Simulation summary

## SrO2 (strontium peroxide) [Pnma], at 10 GPa
DFT-PBEsol results
remark: doubtful
CBM effective mass: 1.11 m_0

## CaZrN2O8 [P-3]
DFT-HSE06 results
remark: doubtful
CBM effective mass: 4.17 m_0

## ZrSi2GeO8 [Cm]
DFT-r2SCAN results
CBM effective mass: 0.60 m_0

## MgAl2O4 [R3m], -2.4% uniaxial strain along [11-20]
DFT-HSE06 results
CBM effective mass: 0.43 m_0